First-principles data

Calculations on HfTiGaC in P-3m1, trigonal with optB88-vdW yield a density of states N(E) averaged over approximately EF ± 0.2 eV of 0.340 states/eV per atom. With r2SCAN meta-GGA, we obtain for WNi2Al3 in P4/mmm, tetragonal a density of states N(E) averaged over approximately EF ± 0.2 eV of 0.328 states/eV per atom, an unscreened plasma energy averaged over polarisation directions of 4.598 eV, an unscreened plasma energy in the basal plane of 4.559 eV, an unscreened plasma frequency along c of 4.676 eV, a ρ0λ averaged over transport directions of 14.61 10⁻¹⁶ Ω m² and a bulk resistivity × MFP, basal plane of 14.68 10⁻¹⁶ Ω m².